Simulation summary

NdRhGe3 (space group I4mm) | r²SCAN | volume per atom: 19.4 A^3/atom
(SF₃)(BF₄) (space group I222), (110) slab | r2SCAN+rVV10 | valence band maximum below the vacuum level: 9.40 eV
HfTiO (space group Cmmm) | r²SCAN | ΔEf: -1.85 eV/atom
Ti₂ReC₃ (space group P6₃/mmc), (101̄4) slab | r²SCAN | surface energy γ: 2.48 J/m²